DFT results

According to HSE06, a substitutional Rh impurity at the In site (RhIn) in bixbyite In$_{2}$O$_{3}$ (charge +2, spin 1, on the In site with 6 O at a mean 2.18 Å, about Ci symmetry, nucleus: In with 6 O at 2.10 to 2.27 Å, 3.87 Å from the atom with the most spin, mean of 2 alike) has a quadrupole coupling eQVzz/h of ¹¹⁵In of -159 MHz, a field-gradient asymmetry η of 0.46, a net spin on the atom (in its Voronoi cell) of 0.000 electrons, a net s spin on the atom (in its PAW sphere) of -0.002 electrons, a net p spin on the atom (in its PAW sphere) of -0.001 electrons and a net d spin on the atom (in its PAW sphere) of 0.002 electrons.